Simulation summary

Rh$_{2}$CoSe$_{4}$ in C2/m, shear strain of +3.6% between the [001] and [010] directions by BEEF-vdW => density of states within about 0.2 eV of the Fermi level 0.661 states/eV per atom, spin polarisation near the Fermi level -17.80 %, largest spin moment on one atom 0.666 μB